## beta-Si3N4, O–C complex (O_N–C_Si), charge 0, spin 1/2, on the N site with 3 Si at a mean 1.73 Å, about Cs symmetry, nucleus: Si with 4 N at 1.72 to 1.77 Å, 2.79 Å from the atom with the most spin, mean of 2 alike
HSE06 results
site spin magnetisation (Voronoi-cell integration): 0.013 electrons
p-orbital spin population in the atom's PAW sphere: 0.003 electrons
d-projected spin magnetization within the atom's PAW sphere: 0.004 electrons

## (0001) face of low quartz (α-SiO2), terminated by geminal silanols at 9.7 per nm², N atom (in C8H25N4Zr; bonded to 2 C and Zr; one of 3 alike) of reacted Zr(NMe2)4 (turned into C8H25N4Zr (with H from the slab, on O)), coverage 0.70 per nm²
HSE06 ΔSCF on r2SCAN+rVV10 geometries results
remark: its lab check passed, but had no case like this; other products may be lower
N 1s core-level binding energy (CLBE, from the surface's pre-adsorption vacuum level, aligned to one measured peak): 402.63 eV

## InGaZnO4 (amorphous, low density, 4.75 g/cm³), O atom (bonded to 2 In and 1 Ga at 1.84 to 2.16 Å), defect-free, quenched sample 8
HSE06 on r2SCAN geometries results
remark: such values missed their lab check; a learned potential made the glass
¹⁷O quadrupole coupling constant (C_Q): 3.74 MHz

## subsurface interstitial O under the Ir(111) surface, the most weakly bound atom of an adsorbed layer of 5.2 O atoms/nm² (3 per cell), with the others left on the surface, most stable site up to 2.15 Å deep
BEEF-vdW on rescaled rev-vdW-DF2 geometries results
remark: the same calculation in rev-vdW-DF2 missed its lab check on pure metals
energy referenced to oxygen adsorbed on the surface: 2.75 eV

## AlN, Sb substituting for N (Sb_N), in its lowest form at each charge
HSE06 results
remark: not checked against measurements
formation energy relative to the unstrained crystal at -1.5% hydrostatic volume strain, charge +2, Fermi energy at the valence band edge: 424 meV
formation energy relative to the unstrained crystal at +1.5% hydrostatic volume strain, charge +2, Fermi energy at the valence band edge: -413 meV
ΔE_form (+2% biaxial strain, (001) plane, q = +2, E_F at VBM): -577 meV
formation enthalpy change of the defect in charge state +2 with uniaxial loading along [100] to -1% strain, preferred orientation, Fermi energy at the valence-band edge: 45 meV
formation enthalpy change of the defect in charge state +2 with uniaxial loading along [100] to +1% strain, preferred orientation, Fermi energy at the valence-band edge: -141 meV

## *WO2F2 → *WO2F + *F on t-WSi2(112) (tetragonal phase, Si-terminated)
rev-vdW-DF2 results
remark: this method missed its lab check; the barrier may be too low, as DFT didn't follow the whole path
forward activation barrier from the adsorbed reactant: 0.38 eV
energy of the activated complex relative to the reactant in the gas phase: -2.62 eV

## Nb–N bond scission by HF(aq) in the NbO(OH)2-NHNbO(OH)2 cluster model of an oxidized Nb nitride surface, 3 further explicit waters, etchant at 1 mol/L, a path on which the metal first binds the new group
ωB97M-V/C-PCM//B3LYP-D4 results
remark: this method missed its lab check; the change with temperature is unreliable; the metal has fewer neighbors than in many solids, so may react far more easily than its film; the metal may hold too few waters; ωB97M-V's barriers on metals are below measured ones; forms with a further bridge, which can be much lower, were left out
log10 of the per-bond transition state theory rate in s⁻¹ at 80 °C in 1 M etchant: 5.6

## the gas-phase dissociation nPrSH⁺ → nPr + SH⁺, parent molecule: 1-propanethiol
ωB97M-V//ωB97X-D3(BJ) results
remark: not checked against measurements
dissociation energy at 0 K: 4.46 eV

## the reaction WOF4* → WOF3* + F* on W(110)
optB88-vdW//rev-vdW-DF2 results
remark: the same calculation in rev-vdW-DF2 missed its lab check
forward activation barrier from the adsorbed reactant: 0.14 eV
energy of the activated complex relative to the reactant in the gas phase: -2.76 eV

## amorphous In-Ga-Zn oxide (In:Ga:Zn = 2:1:3), In atom (bonded to 6 O; 3.95 Å from the defect) at an O vacancy (charge 0; the missing O was bonded to 2 In, 1 Ga and 1 Zn; nearest metals Ga at 1.7 Å, In at 2.1 Å, In at 2.4 Å, Zn at 2.7 Å and Zn at 2.9 Å)
r2SCAN results
remark: not checked against measurements; a learned potential made the glass; it may ionize in a larger cell; with the core hole its sign may differ
initial-state contribution to the In 1s binding energy shift from the average over In atoms in the defect-free film: 0.23 eV
initial-state chemical shift of the In 1s XPS binding energy from the same atom's defect-free value: 0.06 eV

## dissociation of adsorbed hfac into CF3C(O)CC(CF3)O* and H* on Rh(211), hfac: hexafluoroacetylacetonate
RPBE//rev-vdW-DF2 results
remark: the top lies below the separated reactants or products
forward activation barrier from the adsorbed reactant: 0.29 eV

## Si–N bond cleavage by aqueous HF2⁻ in the silicon nitride cluster model Si(NH2)2F-NHSiH3, 4 further explicit waters, etchant at 1 mol/L, associative path
ωB97M-V/C-PCM//B3LYP-D4 results
remark: this method missed its lab check
product-complex free energy at 25 °C, referenced to the free reactants: -51.5 kJ/mol

## amorphous Al2O3 with 7.2×10¹⁴ OH/cm², reaction O-H* + MoO2Cl2 → O-MoO2Cl* + HCl at a full inhibitor layer of butylamine (bound by BuNH2 + OH* → C4H10N* + H2O; 3.6 per nm²), less one molecule per cell,, 1.11 nm² cell
optB88-vdW//r2SCAN+rVV10 results
remark: not checked against measurements; one patch of a glass that a learned potential made; the separated products may be too high; the slab has a lower form
net reaction energy with reactants and products at infinite separation: -0.40 eV

## initially bare Al(100), after adsorbing 3.1 F per nm², removal of one surface atom as AlF(g), 1.27 nm² cell
rev-vdW-DF2//r2SCAN+rVV10 results
remark: not checked against measurements; a rebuilt layer, which a real surface needn't reach; an upper bound
lowest removal energy found among the sites, with any ligands supplied by the surface: 2.03 eV

## copper (111) surface, bare before adsorption, with 13.7 × 10¹⁴ I atoms/cm² adsorbed, 0.66 nm² cell
rev-vdW-DF2//r2SCAN+rVV10 results
remark: a rebuilt layer, which a real surface needn't reach; r2SCAN+rVV10 missed its lab check on level shifts; r2SCAN+rVV10's magnetism here may be an artefact
Φ: 5.86 eV
ΔΦ relative to the unmodified surface: 0.80 eV

## gas-phase ion-pair formation e⁻ + AlH2(iPr) → AlH2⁻ + iPr⁺ + e⁻
r2SCAN-D4//ωB97X-D3(BJ) results
remark: not checked against measurements
reaction threshold energy from thermochemistry at 0 K: 9.17 eV

## H2O adsorbed on Si-terminated PtSi(011) (axes b < a < c)
detailed balance with unit sticking on optB88-vdW//rev-vdW-DF2 results
remark: the same calculation in rev-vdW-DF2 missed its lab check on binding energies
log10 of the thermal desorption rate constant k_des in s⁻¹ at 200 °C: 10.7
log10 of the thermal desorption rate constant k_des in s⁻¹ at 300 °C: 11.5
log10 of the thermal desorption rate constant k_des in s⁻¹ at 400 °C: 12.0

## Ru (P63/mmc), suspended (0001)-oriented film, 1.49 nm in thickness,, 7 atomic layers, 300 K, current along [11-20]
RPBE on rescaled r2SCAN geometries results
remark: not checked against measurements
ballistic conductance per width G/W at -0.2 eV relative to the Fermi level: 28.7 G₀/nm
ballistic conductance per width G/W at -0.1 eV relative to the Fermi level: 31.0 G₀/nm
ballistic conductance per width G/W at +0.1 eV relative to the Fermi level: 29.2 G₀/nm
ballistic conductance per width G/W at +0.2 eV relative to the Fermi level: 29.7 G₀/nm

## the aqueous cleavage of the Ge-O bond of Ge(OH)3-OH by HF, 3 further explicit waters, etchant at 1 mol/L, associative path
DLPNO-CCSD(T)/CBS//B3LYP-D4 plus ωB97M-V/SMD solvation results
remark: this method missed its lab check
ΔG of the reactant complex vs. separated reactants (25 °C): 23.6 kJ/mol
ΔG‡(TS1) relative to separated reactants (Ge–F formation + 2 H transfers, 25 °C): 52.2 kJ/mol
relative free energy ΔG of the adduct IM1 at 25 °C (separated reactants taken as zero): 37.2 kJ/mol
Gibbs free energy change from the separated reactants to the second intermediate, an adduct, at 25 °C: 21.6 kJ/mol
free energy of adduct intermediate IM3 with respect to the isolated reactants at 25 °C: 13.8 kJ/mol
Gibbs free energy of TS3 (Ge-O bond cleavage) relative to the separated reactants at 25 °C: 21.8 kJ/mol

## B2 MgAg (Pm-3m)
r2SCAN with spin–orbit coupling results
remark: not checked against measurements
squared Drude plasma energy: 74.0 eV²

## BN (F-43m), Na substituting for B (Na_B), charge +1, 3 unpaired electrons
HSE06 results
remark: its small supercell probably lowers the symmetry; from a small supercell, whose images affect the defect strongly
on-site IFC of Na (softest axis): 16.8 eV/Å²
intermediate principal on-site spring constant k_mid of sodium: 17.4 eV/Å²
on-site force constant of Na along the stiffest direction: 18.4 eV/Å²

## CoSi2 (Fm-3m), Mo diffusion by exchange with a vacancy, on Co's site, paired with a vacancy of Co
r2SCAN results
remark: a structure wasn't relaxed in its final electronic state
Bader charge on Mo at the saddle point: 0.20 e
μ(Mo) at the transition state: 0.02 μB
relaxation volume ΔV_rel at the transition state: 13.1 Å³
d_min(Mo-Si) at the TS: 2.39 angstrom
d_min(Mo-Co) at the TS: 2.69 angstrom

## rutile GeO2 (P42/mnm), Ga substituting for Ge (Ga_Ge), charge -1, atom: O with 2 Ge at 1.85 Å and 1 Ga at 1.94 Å, 1.9 Å from the defect
PBEsol ΔSCF on r2SCAN geometries results
remark: such values missed their lab check
O 1s binding energy shift with respect to the pristine bulk: -0.73 eV

## amorphous In-Ga oxide (In:Ga = 1:1), In atom (neighbours O at 2.13, 2.13, 2.24, 2.30 and 2.37 Å; H at 1.88 Å; nearest metal In at 3.15 Å; 1.88 Å from the defect) at an O vacancy holding one H (charge +1; as H on metal; the missing O was bonded to 2 In and 1 Ga; nearest metals In at 1.8 Å, In at 2.0 Å, Ga at 2.8 Å, In at 3.6 Å and Ga at 3.7 Å)
r2SCAN ΔSCF results
remark: not checked against measurements; a learned potential made the glass; includes a lasting rearrangement of the glass; without the cell's charged background, about 0.2 eV higher per unit of positive charge
XPS chemical shift ΔE_b of the In 3d level relative to its mean in the defect-free film: -0.15 eV

## alpha-AlF3 (R-3c)
optB88-vdW//rev-vdW-DF2 results
remark: not checked against measurements
formation energy: -3.79 eV atom⁻¹
experimental value: formation enthalpy -360.8 kcal/mol (298 K)

## ICl(g) + e⁻ → I(g) + Cl⁻(g)
B2GP-PLYP-D3(BJ)//ωB97X-D3(BJ) results
remark: not checked against measurements
reaction threshold energy from thermochemistry at 0 K: -1.54 eV

## an isolated pair of neutral Cu and Ga atoms, lowest electronic state found, head-on collision, by centre-of-mass energy
scalar-relativistic LDA results
remark: not checked against measurements
classical turning point at 1 eV: 1.657 angstrom
classical turning point at 3 eV: 1.579 angstrom
classical turning point at 10 eV: 1.423 angstrom
classical turning point at 30 eV: 1.225 angstrom
classical turning point at 100 eV: 0.992 angstrom
classical turning point at 300 eV: 0.777 angstrom

## cubic In2O3, H–Zn complex (H_i–Zn_In), charge +1, spin 1/2, on the In site with 6 O at a mean 2.19 Å, about C1 symmetry, nucleus: In with 6 O at 2.13 to 2.29 Å, 4.79 Å from the atom with the most spin
HSE06 results
site spin magnetisation (Voronoi-cell integration): 0.000 electrons
l = 0 projected spin population in the atom's PAW sphere: -0.002 electrons
d-projected spin magnetization within the atom's PAW sphere: 0.002 electrons

## Br-adatom-covered HfSi(210) (Si-terminated, axes b < c < a), 1.07 nm² cell
RPBE//rev-vdW-DF2 results
remark: not checked against measurements; at best metastable in rev-vdW-DF2; may be far too high, as forms that rebuild the surface were set aside
mean formation energy per adsorbate at 11.2 per nm², against Br2(g): -0.65 eV

## the aqueous conversion of [MoF4(H2O)2] (octahedral, triplet) to [MoF4(H2O)3] (capped octahedral, triplet), balanced by liquid water
ωB97M-V/SMD//B3LYP-D4 with 12 explicit outer waters and a learned potential's vibrations results
remark: not checked against measurements; unsure by about 10 kJ/mol
Gibbs energy change under standard-state conditions at 25 °C: 6.0 kJ/mol

## initially clean NiSi(010) (Pnma setting, b the shortest axis) after adsorption of 3.5 I/nm², reaction 1/2 I2(g) → I(surface), 1.13 nm² cell
RPBE//r2SCAN+rVV10 results
remark: not checked against measurements; a rebuilt layer, which a real surface needn't reach; the starting surface has a lower form
mean reaction energy between zero coverage and this coverage: -0.98 eV
average ΔE of reaction over the coverage range from 0.9 per nm² to the present coverage: -0.89 eV

## isolated system of one neutral sulfur atom and one neutral osmium atom, lowest electronic state found, classical scattering by the repulsive part of the potential, S striking Os at rest, by laboratory energy
scalar-relativistic r2SCAN results
remark: not checked against measurements
nuclear contribution to the stopping cross section at 117 eV: 114 eV Å²
nuclear contribution to the stopping cross section at 351 eV: 218 eV Å²
nuclear contribution to the stopping cross section at 1169 eV: 392 eV Å²
nuclear contribution to the stopping cross section at 3506 eV: 603 eV Å²